DFT results

compound  symmetry  case  method  remark  result
an O vacancy near the interface of Al2O3 on Ga-terminated GaAs(001)  -  0.1 Å into the amorphous Al2O3 from interface 1, the upper cation-terminated (001) face of GaAs against Al2O3, total charge +1, reaction: H in the O vacancy → the vacancy + H on a nearby anion  r2SCAN + transition-state theory with a kT/h prefactor  one path at one site in one model; not checked against measurements  log10 kf (kf in s⁻¹, ZPE-corrected) at 125 °C -4.4; log10 kf (kf in s⁻¹, ZPE-corrected) at 400 °C 2.9
the aqueous cleavage of the Si-Si bond of SiH2(SiH3)-SiH3 (a cluster model of silicon) by HF2⁻  -  3 further explicit waters, etchant at 1 mol/L, associative path  ωB97M-V/SMD//B3LYP-D4  this method missed its lab check  electronic energy of the reactant complex relative to the isolated reactants -19.9 kJ mol⁻¹; electronic energy ΔE of transition state 1 (2 hydrogen transfers and Si–F bond formation) referenced to the free reactants 15.5 kJ mol⁻¹; electronic energy of INT1 (adduct) relative to the isolated reactants 8.1 kJ mol⁻¹; electronic energy of the second intermediate (bond cleaved, new group on the central atom) relative to the separated reactants 48.7 kJ mol⁻¹; electronic energy of the third transition state relative to the separated reactants (Si-F forms and H transfer) 46.8 kJ/mol; electronic energy of the third intermediate relative to the separated reactants (with the bond broken and a new group on the center) 39.8 kJ/mol
Ge  Fd-3m, No. 227  substitutional Al on the Ge site at the (111) intrinsic stacking fault, defect charge 0, associated charge carrier included, high-doping limit  r2SCAN (VASP)  -  relaxation volume Ω_rel in the bulk-like region distant from the fault 2.1 Å^3
RuAl  Pm-3m  free-standing 0.63 nm thick (110) film, 3 atomic layers, with 7.9 H atoms/nm² adsorbed in an ordered layer on the top face, 300 K, current along [001]  PBEsol on rescaled r2SCAN geometries  not checked against measurements; functionals differ widely on its moments  width-normalized ballistic conductance at ΔEF = -0.2 eV 8.89 G₀/nm; width-normalized ballistic conductance at ΔEF = -0.1 eV 7.45 G₀/nm; width-normalized ballistic conductance at ΔEF = +0.1 eV 9.20 G₀/nm; width-normalized ballistic conductance at ΔEF = +0.2 eV 8.70 G₀/nm
RhTi2  I4/mmm, No. 139  -  r2SCAN + Boltzmann transport  this method missed its lab check  a-axis phonon-limited resistivity at 373 K 10.6 μΩ·cm; ρph along the c axis at 373 K 20.8 μΩ·cm; direction-averaged phonon-limited resistivity at 373 K 12.7 μΩ·cm
α-quartz SiO2  P3221  S on O's site next to interstitial F, charge +1, atom: S with 1 F at 1.63 Å and 2 Si at 2.22 to 2.23 Å, part of the defect  r2SCAN ΔSCF  such values missed their lab check, which had only other elements  initial-state S 2p binding-energy shift with respect to the S_O defect with charge 0 4.75 eV
Cu2O(100) with 5.6 bridging OH per nm² (a model of copper's native oxide), carrying the product of Mo(CO)6 → Mo(CO)5* + CO  -  reaction Mo(CO)5* + H2 → Mo(CO)5(H2) (which leaves the surface), at a gas pressure of 10 Pa, in a 1.43 nm² simulation cell  transition-state theory on HSE06-D3(BJ)//r2SCAN+rVV10  not checked against measurements; a structure isn't fully relaxed; an upper limit; the final products' energy is unknown  log10 of the net turnover frequency in s⁻¹ at 150 °C, neglecting competing reactions -5.4; log10 of the net turnover frequency in s⁻¹ at 250 °C, neglecting competing reactions -3.7; log10 of the net turnover frequency in s⁻¹ at 350 °C, neglecting competing reactions -2.5; log10 of the net turnover frequency in s⁻¹ at 450 °C, neglecting competing reactions -1.6
glassy Si2N2O  -  one H2O molecule, in the ring of 7 Si, 6 N and 1 O forming one cell's limiting constriction, whose centre lies 0.96 Å from the nearest atom of the undistorted network, shortest contact 1.38 Å for H···O  rev-vdW-DF2 on r2SCAN+rVV10 geometries  not checked against measurements; a learned potential made the glass; for the intact gas, which may also react with the glass  ETS − E_gas for permeation (TS: highest point of the easiest path through the glass, gas: free-gas reference state) 2.69 eV; Ea for diffusion (highest transition state on the easiest route through the glass vs. the most stable site) 3.08 eV
Si-N bond breaking by acid hydrolysis (H3O⁺ in water, Si3N4 cluster model Si(OH)3-NH2)  -  4 added explicit waters, c(etchant) = 1 mol/L, along the associative path  PBE0-D3(BJ)/SMD//B3LYP-D4  this method missed its lab check  relative Gibbs energy of the pre-reactive complex (25 °C, separated reactants as zero) -21.0 kJ mol⁻¹; activation free energy from the separated reactants to the first transition state (Si–O bond formation) at 25 °C -1.7 kJ mol⁻¹; ΔG of the first intermediate (adduct) vs. separated reactants at 25 °C -21.0 kJ mol⁻¹; ΔG of the second intermediate vs. separated reactants (adduct, 25 °C) -10.5 kJ mol⁻¹; ΔG(TS3, Si–N cleavage) vs. separated reactants at 25 °C 4.0 kJ mol⁻¹; product-complex free energy at 25 °C, referenced to the free reactants -79.7 kJ mol⁻¹
diffusion of chlorine in bulk molybdenum  -  -  PBEsol  the same calculation in r2SCAN missed its lab check  migration barrier of the Cl interstitial or interstitialcy 0.06 eV
amorphous hydrogenated silicon carbonitride (a-SiCN:H) containing 39 at.% hydrogen (Si36N22C28H54 model)  -  reaction Si-C + NH3 → Si-NH2 + H-C of one molecule with one Si-C bond, transition state for one representative 1.9 Å Si–C bond, attacked Si coordinated by 1 N and 3 C, leaving C by 1 H and 3 Si at 104°, 110° and 121° to that bond  r2SCAN+rVV10  the glass is a bond-switching model  imaginary frequency (rest of the glass fixed) 698 cm-1; r(Si_attacked–C_leaving) 2.35 Å; Si(attacked)–N(molecule) distance 1.83 Å; d(N_molecule–H_transferred) 1.55 Å; interatomic distance between the departing C and the migrating H 1.23 Å
Ga  Cmcm, No. 63  (101) single crystal, in-plane transport perpendicular to [10-1], fully diffuse surface scattering (p = 0)  r2SCAN + a Boltzmann size-effect model  not checked against measurements; the lattice has imaginary phonons at 295 K in one or more functionals  resistivity of a 5 nm wide square wire at 295 K 29.3 μΩ·cm; resistivity of a 10 nm wide square wire at 295 K 19.4 μΩ·cm; resistivity of a 20 nm wide square wire at 295 K 14.5 μΩ·cm
free-standing ZrO2 slab (parent phase: polar orthorhombic Pca21, orientation: (010), cation layers: 8)  -  top and bottom surfaces each losing 2 O per 27 Å² cell and gaining 2 F per O lost, polar direction c  r2SCAN on r2SCAN+rVV10 geometries  not checked against measurements  surface energy per unit area (mean of both faces, relative to the crystal and free HF and H2O at 0 K) -1.25 J/m^2; E_form referenced to monoclinic P21/c bulk and free molecular HF and H2O at 0 K -211.3 meV per cation; total energy of the corresponding bulk phase relative to the bulk m-phase (P21/c) 50.0 meV per cation; ΔE per O → 2 F exchange vs. the bare slab (HF in, H2O out, negative if favorable) -2.603 eV; absolute value of the vacuum-level discontinuity across the film 0.00 eV
CoCl2* + Si* -> CoCl* + SiCl* on Co (0001)  -  -  harmonic transition-state theory on RPBE//rev-vdW-DF2  the saddle is only one stage's, and another may be higher; DFT didn't follow the whole path  log10 of the forward rate constant in site⁻¹ s⁻¹ at 200 °C and unit coverages 11.5; log10 of the forward rate constant in site⁻¹ s⁻¹ at 300 °C and unit coverages 11.8; log10 of the forward rate constant in site⁻¹ s⁻¹ at 400 °C and unit coverages 12.0; log10 of the reverse rate constant in s⁻¹ at 300 °C, per site at unit coverages 6.9
polar orthorhombic (Pca21) Hf0.5Zr0.5O2  -  +2% biaxially strained (111) film, disorder represented by a single Hf16Zr16O64 SQS, concerted polarization flip, polar and spacer layers exchanging roles  r2SCAN+rVV10  -  average relative displacement of anions and cations on polarization reversal 0.532 Å; mean effective charge of an anion over its switching displacement -1.95 e
TiH2Cl⁺ (rearranged) + Cl + 2e⁻ channel in the electron ionization of gas-phase TiH2Cl2  -  -  PBE0-D3(BJ)//ωB97X-D3(BJ)  not checked against measurements  0 K thermochemical threshold energy 11.68 eV
CH3C(CH2)NCCH2* on Si-terminated CoSi2(111)  -  -  rev-vdW-DF2  -  ΔZPE of adsorption 0.07 eV; net atoms-in-molecules (AIM) charge of the adsorbate -1.16 e; ΔWF on adsorption, 1.12 nm² per adsorbate -0.80 eV; highest unscaled harmonic adsorbate frequency ω_max 3162 cm-1
monoclinic ZrO2 (P21/c) alloyed with Y and Ta at 12.5% and 12.5% of the metal sites, respectively  -  no applied stress, one SQS realization with cell contents Zr24Y4Ta4O64  r2SCAN+rVV10  -  mean atomic charge of Y from Bader analysis 2.23 e; mean atomic charge of Zr from Bader analysis 2.68 e; mean atomic charge of Ta from Bader analysis 3.03 e; mean atomic charge of O from Bader analysis -1.33 e
a-SiBCN (8 at.% H, Si28B24N54C8H10 supercell)  -  reaction B-N + H2 → B-H + H-N of one molecule with one B-N bond, at one 1.44 Å bond picked for a low product, with the attacked B bonded to 2 N and 1 C, and the leaving N to 1 H and 2 B at angles of 104° and 114° to the bond  transition-state theory on r2SCAN+rVV10  not checked against measurements; the glass is a bond-switching model; this glass's gap and easiest reactions may be those of defects; may be several orders of magnitude too high; a higher saddle may lie on the way; no tunnelling or back reaction  decadic logarithm of the rate coefficient in s⁻¹ for a molecule in the site neighbouring the bond at 25 °C -13.0; base-10 logarithm of the per-bond reaction rate in s⁻¹ under equilibrium with the gas phase (p = 1 bar, T = 25 °C) -20.6
the reaction Al(dmap)(CH3)2* → Al(dmap)(CH3)* + CH3* on Cu(111)  -  dmap: 1-dimethylamino-2-propoxide  RPBE//rev-vdW-DF2  the reactant is unbound in this method, so this means little  forward barrier Ea,fwd, referenced to the adsorbed reactant 0.91 eV
polar Pca2₁ phase of Hf0.5Zr0.5O2 with 3.12 cat.% Ce  -  no applied stress, one SQS realization with cell contents Zr16Hf15CeO64  PBEsol  not checked against measurements  calculated band gap (counting any defect levels) 2.13 eV
wurtzite GaN  P63mc  Fe on Ga's site next to a vacancy of Ga, in the lowest form on its migration path  PBEsol  a rival form or path lies close; not checked against measurements  defect relaxation volume in charge state -3 at EF = E_VBM 4.3 Å^3; V_rel (q = -3, EF = CBM) -12.5 Å^3
one H2S molecule on free-standing monolayer h-BN with a four-atom hole (one N and its three neighbours) whose 6 rim atoms are replaced by O  -  at the transition state for passing through  HSE06-D3(BJ) on r2SCAN+rVV10 geometries  -  calculated band gap at Γ for a periodic sheet of 68 atoms 4.02 eV
ZrHfO4  Pc, No. 7  La replacing Hf, polar orthorhombic phase, Hf and Zr in alternate (001) planes, charge 0, spin 1/2, about C1 symmetry, nucleus: Zr with 7 O at 2.05 to 2.23 Å, 3.18 Å from the atom with the most spin  HSE06  a lower, rearranged state exists; the defect's images may have set the spin's place; the isotropic part is numerically unsure by about 3 MHz; the isotropic part lacks core polarization  A(⁹¹Zr) principal value (smallest in magnitude) 4.49 MHz; ⁹¹Zr principal hyperfine coupling constant of intermediate magnitude 5.19 MHz; largest-magnitude principal value of the ⁹¹Zr hyperfine tensor 5.78 MHz
CuNiSb2  P-3m1, No. 164  -  r2SCAN  not checked against measurements  percentage Ni s character of the projected density of states at the Fermi level 1 %; Ni-p fraction of the projected DOS at the Fermi energy 2 %; Ni d contribution to the projected density of states at the Fermi level 24 %; percentage Cu s character of the projected density of states at the Fermi level 4 %; Cu-p fraction of the projected DOS at the Fermi energy 2 %; Cu d contribution to the projected density of states at the Fermi level 9 %
reaction AlH2(acac)* → AlH(acac)* + H* on Al/Rh-terminated RhAl(110)  -  acac: acetylacetonate  harmonic transition-state theory on r2SCAN+rVV10//rev-vdW-DF2  the same calculation in rev-vdW-DF2 missed its lab check on barriers  log10 of the forward rate coefficient in s⁻¹ at 200 °C 12.9; log10 of the forward rate coefficient in s⁻¹ at 300 °C 13.0; log10 of the forward rate coefficient in s⁻¹ at 400 °C 13.0; log10 of the reverse rate constant in s⁻¹ at 300 °C, per site at unit coverages 12.7; base-10 logarithm of the reactive sticking coefficient at 300 °C 0.0
reaction Al(iPr-amd)Cl2* → Al(iPr-amd)Cl* + Cl* on Al/Co-terminated CoAl(110)  -  iPr-amd: N,N'-diisopropylacetamidinate  harmonic transition-state theory on rev-vdW-DF2  this method missed its lab check on barriers  base-10 logarithm of the reactive sticking coefficient at 300 °C 0.0
gas-phase ion-pair formation e⁻ + Ta(NtBu)F2 → TaF2⁻ + NtBu⁺ (rearranged) + e⁻  -  -  B2GP-PLYP-D3(BJ)//ωB97X-D3(BJ)  not checked against measurements; a ground state's spin is unsure  0 K thermochemical threshold energy 10.87 eV
OH⁻ attack on GeH(SiH3)F–H (molecular model of SiGe) in water with rupture of the Ge–H bond  -  3 added explicit waters, c(etchant) = 1 mol/L, along the associative path  LC-ωPBE-D3(BJ)/SMD//B3LYP-D4  this method missed its lab check; ωB97M-V's barriers for Ge and SiGe are far above those from measured etch rates  Gibbs free energy barrier at 25 °C (largest rise from the reactants or any preceding minimum) 101.7 kJ mol⁻¹; log10 of the Eyring rate constant per bond (s⁻¹) at 25 °C and 1 M etchant -5.0
amorphous In-Ga-Zn-O (In:Ga:Zn = 4:2:3)  -  Zn atom (bonded to 5 O; 2.36 Å from the defect) at interstitial H (charge -1; as a hydroxyl; nearest metals Zn at 2.4 Å, In at 2.6 Å, In at 2.6 Å, In at 3.0 Å and In at 3.0 Å)  r2SCAN  not checked against measurements; a learned potential made the glass; it may ionize in a larger cell; metals trap two of the electrons, and in HSE06 such forms are almost never as stable as charge +1; includes a lasting rearrangement of the glass; without the cell's charged background, about 0.2 eV higher per unit of positive charge; with the core hole its sign may differ  initial-state Zn 1s core-level shift (CLS) from the mean Zn binding energy in the defect-free film 0.14 eV; ΔEB(Zn 1s, initial state) with respect to the same site in the defect-free cell 0.05 eV
aqueous cleavage of the Sn-O bond of Sn(OH)3-OGa(OH)2(H2O) (a cluster model of an oxide of In, Ga, Zn or Sn, such as IGZO or ITO) by oxalic acid  -  3 additional explicit H₂O, etchant at 1 mol L⁻¹, path starting with binding of the new group at the metal center  LC-ωPBE-D3(BJ)/SMD//B3LYP-D4  this method missed its lab check; the change with temperature is unreliable; the metal has fewer neighbors than in many solids, so may react far more easily than its film; the metal may hold too few waters; ωB97M-V's barriers on metals are below measured ones; forms with a further bridge, which can be much lower, were left out  log10 of the Eyring rate constant per bond (s⁻¹) at 80 °C and 1 M etchant 5.5
glassy TiSi2O6  -  reaction Ti-O + H2O → Ti-OH + H-O of one molecule with one Ti-O bond, at one typical 1.81 Å bond of the attacked TiO4 unit, leaving O attached to 1 Si and 1 Ti, its other bond at 155° to this one  PBE0-D3(BJ) on r2SCAN+rVV10 geometries  not checked against measurements; a learned potential made the glass; other bonds change too; the search is unsure in glasses with a metal  energy of the molecular precursor state relative to the gas-phase molecule plus the empty glass -0.35 eV